| crystal | space group | case | method | remark | result |
|---|---|---|---|---|---|
| MnCr2GeS6 | R3 | R3 order with 38% unlike pairs | r²SCAN | - | calculated band gap 0.00 eV |
| LiLuNiGe | #216 | - | MACE-MPA-0 (machine-learned potential) | - | volume 15.0 Å³ per atom |
| Na3PTe4 | #31 | - | HSE06 | - | density 3.791 g/cm³; mean distance to the nearest neighbour 2.754 Å; lattice constant a 8.950 Å; lattice constant b 7.147 Å; lattice constant c 8.360 Å; mean distance from the Te site to its first shell of neighbours 2.479 Å |
| CoAl | #198 | with the lattice vectors of PtAl | MS2 | - | density of states within about 0.2 eV of the Fermi level 0.716 states/eV per atom; spin polarisation near the Fermi level -75.47 %; largest spin moment on one atom 1.281 μB |
| CuInSn2O6 | #146 | +2% uniaxial strain parallel to [11-20] | PBEsol | doubtful: the average over energy may be far from the value at the Fermi level itself, and can even change the other way | density of states within about 0.2 eV of the Fermi level 0.666 states/eV per atom |
| PbMg5S4Se2 | P3m1 | - | r²SCAN | - | mean electron mass 1.15 electron masses |
| LaNi7O12 | #204 | 6 GPa | BEEF-vdW | - | density of states within about 0.4 eV of the Fermi level 0.577 states/eV per atom; spin polarisation near the Fermi level -24.85 %; largest spin moment on one atom 0.551 μB |
| Ga4Al2As3Bi3 | P3m1 | +1.8% shear strain between [11-20] and [0001] | optPBE-vdW | - | energy relative to the unstrained cell 0.656 meV/atom; shear stress 0.409 GPa |